Computed values

the tetragonal HfO2 (100) surface (d_slab = 10.8 Å) was studied in PW91, where its ionization energy equals 5.81 eV.
A neutral Ti-on-Br antisite in α-TiBr3 (32 atoms/cell) was studied in r²SCAN (remark: doubtful), where its spin polarisation near the Fermi level equals 83.35 %, its net spin moment of the cell equals 9 μB and its largest spin moment on one atom equals 1.049 μB.
Within PBEsol, a neutral Cu vacancy in Al7Cu (C2/m) (32 atoms/cell) is found to have a density of states within about 0.4 eV of the Fermi level of 0.380 states/eV per atom.
Within PBEsol+D3(BJ), a sheet of rhombohedral Bi2Se3 (R-3m) (2 layers) is found to have an electron affinity of 4.94 eV.
Within PBEsol, Zn2MgCdTe4 (Pm) is found to have a calculated band gap of 1.01 eV.
Pt3TiSSe7 (Pm) was studied in r²SCAN+D3(BJ), where its density of states within about 0.4 eV of the Fermi level equals 0.121 states/eV per atom.
the Ti5ZrN6 (100) surface (C2/m) (d_slab = 19.2 Å) was studied in PBEsol, where its mean distance to the nearest neighbour equals 2.083 Å, its distance between the film's outermost nuclei equals 17.32 Å and its shortest distance between two atoms equals 2.027 Å.
N substituting for Ge in hexagonal-diamond Ge (P63/mmc) (under -2% of biaxial strain in the (0001) plane, 25% N) was studied in r²SCAN (remark: doubtful), where its net spin moment of the cell equals 0.133 μB and its largest spin moment on one atom equals 0.049 μB.
Within PBE, the ZnPd (11-20) surface (R-3m) (d_slab = 4.2 Å) (remark: doubtful: it includes the strain energy of another functional's geometry) is found to have a surface energy of 1.16 J/m2.
A substitutional Cd atom in Rh (on 1 of 27 sublattice sites) was studied in PBEsol, where its density of states within about 0.4 eV of the Fermi level equals 1.418 states/eV per atom.
the BiSb3SeTe5 (010) surface (Cm) (d_slab = 8.5 Å) was studied in PBE, where its mean distance to the nearest neighbour equals 2.787 Å, its distance between the film's outermost nuclei equals 10.16 Å and its shortest distance between two atoms equals 2.589 Å.
the NiRuGe2 (100) surface (P21) (d_slab = 9.5 Å) was studied in PBE, where its surface energy equals 1.40 J/m2.
Within r²SCAN+rVV10, a neutral F vacancy (next to 1 Mn and 2 Ni) in MnNiF4 (Cmmm) (24-atom cell) is found to have a net spin moment of the cell of 13 μB and a largest spin moment on one atom of 4.145 μB.
Within PBEsol, a neutral Hf-on-Be antisite (site 2 of 3) in ZrHfBe10 (P6/mmm) (36 atoms/cell) is found to have a density of states within about 0.4 eV of the Fermi level of 0.278 states/eV per atom.
the NiCoGeSi (010) surface (Pmc21) (d_slab = 11.6 Å) was studied in SevenNet-l3i5 (machine-learned potential), where its surface energy equals 1.66 J/m2.
In-site Sn (site 2 of 4) in In4TeSe2S (P3m1) (on 1 of 16 sublattice sites) was studied in PET-MAD-S 1.6+D3(BJ) (machine-learned potential), where its substitution energy equals 0.97 eV.
ilmenite-type LiTaO3 (R-3) was studied in PBE, where its calculated band gap equals 4.41 eV. In the lab, LiTaO3 (R3c) shows a band gap of 4.7 eV.
A sheet of Sb2SeTe2 (R3m) (2 layers) was studied in PBE+D3(BJ) (remark: doubtful), where its electron affinity equals 4.89 eV.
A neutral Se vacancy (site 1 of 3) in gamma-In2Se3 (P61) (supercell of 30 atoms, under selenium-rich conditions) was studied in PBEsol (remark: doubtful), where its defect formation energy equals 1.45 eV.
Within r²SCAN, a neutral Fe-on-Al antisite (14-fold site) in ThFe4Al8 (C2/m) (26-atom cell, from the pure elements) is found to have a defect formation energy of 0.56 eV.
A neutral Se vacancy in a sheet of WSSe (36 atoms/cell) was studied in GFN1-xTB (tight binding), where its calculated widest gap near the Fermi level equals 1.375 eV and its calculated gap between filled and empty levels equals 1.375 eV.
Within PBEsol, Te-site Bi (next to 1 Ti and 2 V) in a sheet of VTiTe4 (on 1 of 24 sublattice sites) is found to have a work function of 4.72 eV.
Within PBE, the BiPdCe (110) surface (F-43m) (d_slab = 12.1 Å) is found to have a mean distance to the nearest neighbour of 2.886 Å, a distance between the film's outermost nuclei of 9.940 Å and a shortest distance between two atoms of 2.768 Å.
Within PBE, the FeB-type NiY (001) surface (Pnma) (d_slab = 10.8 Å) (remark: doubtful: the k-mesh, or the interpolation on it, may be too coarse) is found to have a density of states within about 0.2 eV of the Fermi level of 0.686 states/eV per atom.